Simulation summary

r²SCAN run on Al₂Cs₂P₂S(010) surface [C2/m, #12], 9.9-Å-thick slab finished: electron affinity (EA) = 1.75 eV